| Compound | Symmetry | Functional | V/N [Å³ per atom] |
|---|---|---|---|
| Ra2AcTaO6 | C2/m, #12 | r2SCAN | 17.4 |
| CdTh(PO4)2 | P-1, #2 | r2SCAN | 11.8 |
| Rb8In11 | R-3c, #167 | r2SCAN | 42.7 |
| AlSBr | C2/m, #12 | r²SCAN+rVV10 | 25.9 |
| Mg3In12Bi | P4/mmm, #123 | r2SCAN | 25.3 |
| Sc2RhCuIn4 | Amm2, #38 | r2SCAN | 19.9 |
| LiSrN | Pnma, #62 | r2SCAN | 16.5 |
| La3Pd2CuAl3 | P-62m, #189 | r2SCAN | 21.8 |